Ba₈Sr₆Ni [R-3]
functional: r2SCAN
elastic constant (C11): 23.1 GPa
elastic constant (C12): 5.9 GPa
elastic constant (C13): 3.5 GPa
elastic constant (C33): 22.0 GPa
elastic constant (C44): 3.9 GPa
elastic constant (C14): -2.2 GPa

CaZn₃Si [Imma]
functional: r2SCAN
elastic constant (C44): 40.8 GPa
elastic constant (C55): 34.0 GPa
elastic constant (C66): 34.2 GPa

C₂H₁₄CuF₈N₂O₄V₂ [P-1]
functional: r2SCAN+U+rVV10
elastic constant (C11): 80.5 GPa
elastic constant (C12): 38.8 GPa
elastic constant (C13): 28.9 GPa
elastic constant (C22): 65.1 GPa
elastic constant (C23): 22.6 GPa
elastic constant (C33): 63.5 GPa

Ag2In2SiSe6 [Cc]
functional: r2SCAN+rVV10
elastic constant (C11): 63.9 GPa
elastic constant (C12): 28.6 GPa
elastic constant (C13): 20.2 GPa
elastic constant (C22): 52.2 GPa
elastic constant (C23): 26.3 GPa
elastic constant (C33): 63.0 GPa

YMg₂Cu₉ [P6₃/mmc]
functional: r2SCAN
elastic constant (C11): 176 GPa
elastic constant (C12): 82.6 GPa
elastic constant (C13): 76.8 GPa
elastic constant (C33): 190 GPa
elastic constant (C44): 42.5 GPa

CsH2Br3 [C2/c]
functional: r2SCAN+rVV10
elastic constant (C44): 2.2 GPa
elastic constant (C55): 4.4 GPa
elastic constant (C66): 10.5 GPa
elastic constant (C15): -2.8 GPa
elastic constant (C25): -0.5 GPa
elastic constant (C35): -3.8 GPa

Hf₂ZrP₂ [P4/mbm]
functional: r2SCAN
elastic constant (C11): 267 GPa
elastic constant (C12): 46.4 GPa
elastic constant (C13): 123 GPa
elastic constant (C33): 237 GPa
elastic constant (C44): 98.4 GPa
elastic constant (C66): 92.9 GPa

Ir₂ZnB [Cmcm]
functional: r2SCAN
elastic constant (C11): 423 GPa
elastic constant (C12): 223 GPa
elastic constant (C13): 144 GPa
elastic constant (C22): 260 GPa
elastic constant (C23): 183 GPa
elastic constant (C33): 533 GPa

C₁₇H₂₀F₂N₄O₃S [P1]
functional: r2SCAN+rVV10
elastic constant (C45): 4.1 GPa
elastic constant (C46): -3.5 GPa
elastic constant (C56): -1.4 GPa

Ag₃GeS₄ [I-42m]
functional: r2SCAN
elastic constant (C11): 72.0 GPa
elastic constant (C12): 60.4 GPa
elastic constant (C13): 55.7 GPa
elastic constant (C33): 76.0 GPa
elastic constant (C44): 18.5 GPa
elastic constant (C66): 23.1 GPa

Y₂Pt₈B [Amm2]
functional: r2SCAN
elastic constant (C44): 46.0 GPa
elastic constant (C55): 55.6 GPa
elastic constant (C66): 106 GPa

Sc5HfAg4 [P4/mmm]
functional: r2SCAN
elastic constant (C11): 127 GPa
elastic constant (C12): 62.1 GPa
elastic constant (C13): 69.8 GPa
elastic constant (C33): 118 GPa
elastic constant (C44): 51.6 GPa
elastic constant (C66): 38.9 GPa

Sr3MgIn12 [P4/mmm]
functional: r2SCAN
elastic constant (C11): 60.4 GPa
elastic constant (C12): 27.7 GPa
elastic constant (C13): 24.3 GPa
elastic constant (C33): 29.1 GPa
elastic constant (C44): 23.5 GPa
elastic constant (C66): 26.4 GPa

Sc₄CoRhCu₂ [R-3m]
functional: r2SCAN
elastic constant (C11): 170 GPa
elastic constant (C12): 75.9 GPa
elastic constant (C13): 71.6 GPa
elastic constant (C33): 175 GPa
elastic constant (C44): 43.1 GPa
elastic constant (C14): -5.9 GPa

MnGa2Se2S2 [C2]
functional: r2SCAN
elastic constant (C11): 81.4 GPa
elastic constant (C12): 36.0 GPa
elastic constant (C13): 15.0 GPa
elastic constant (C22): 62.1 GPa
elastic constant (C23): 34.2 GPa
elastic constant (C33): 66.9 GPa

TaSbS₄ [P2/m]
functional: r2SCAN+rVV10
elastic constant (C44): 4.7 GPa
elastic constant (C55): 7.9 GPa
elastic constant (C66): 58.8 GPa
elastic constant (C15): 1.0 GPa
elastic constant (C25): -1.6 GPa
elastic constant (C35): -0.2 GPa

C₇H₁₀F₆O₃ [P2₁]
functional: r2SCAN+rVV10
elastic constant (C44): 4.9 GPa
elastic constant (C55): 4.4 GPa
elastic constant (C66): 6.7 GPa
elastic constant (C15): 0.6 GPa
elastic constant (C25): 2.4 GPa
elastic constant (C35): 0.6 GPa

1T-PdSe2 [P-3m1]
functional: r2SCAN+rVV10
elastic constant (C11): 148 GPa
elastic constant (C12): 58.4 GPa
elastic constant (C13): 40.5 GPa
elastic constant (C33): 60.9 GPa
elastic constant (C44): 20.0 GPa
elastic constant (C14): -11.5 GPa

V5B2P [I4/mcm]
functional: r2SCAN
elastic constant (C11): 547 GPa
elastic constant (C12): 108 GPa
elastic constant (C13): 126 GPa
elastic constant (C33): 480 GPa
elastic constant (C44): 218 GPa
elastic constant (C66): 188 GPa

Mg₈RuZn₂ [C2/m]
functional: r2SCAN
elastic constant (C46): 3.6 GPa

Nb2P4O15 [P21]
functional: r2SCAN
elastic constant (C44): 51.0 GPa
elastic constant (C55): 37.2 GPa
elastic constant (C66): 52.9 GPa
elastic constant (C15): -9.6 GPa
elastic constant (C25): -4.2 GPa
elastic constant (C35): -2.4 GPa

NaCo(SO4)F·2H2O [P21/m]
functional: r2SCAN+U
elastic constant (C44): 20.4 GPa
elastic constant (C55): 23.4 GPa
elastic constant (C66): 21.2 GPa
elastic constant (C15): -12.5 GPa
elastic constant (C25): -10.0 GPa
elastic constant (C35): -8.9 GPa

Y₆Te₃SeS₂ [C2/m]
functional: r2SCAN+rVV10
elastic constant (C46): 27.8 GPa

RhZn₂Ge [P6₃/mmc]
functional: r2SCAN
elastic constant (C11): 250 GPa
elastic constant (C12): 163 GPa
elastic constant (C13): 50.9 GPa
elastic constant (C33): 234 GPa
elastic constant (C44): 46.0 GPa